PBEsol run on FeNiB, (010) surface slab, film thickness ca. 8 Å, Miller indices {100} in the underlying tetragonal lattice, Pd substitution at the outermost Fe positions finished: net magnetic moment μ = 0.44 Bohr magnetons per atom
WC run on InAlBAs₃ (P3m1) (remark: doubtful: it includes the strain energy of another functional's geometry) finished: ΔEf = 0.02 eV/atom
LDA run on Fe₂AsI (P4mm), two-dimensional crystal, 2-layer finished: net magnetic moment μ = 1.18 Bohr magnetons per atom
PET-OMat-S (machine-learned potential) run on FeNiSi₄ (R3̄m), (112̄0) facet, film thickness 7.6 Å finished: surface energy per unit area = 1.48 J m-2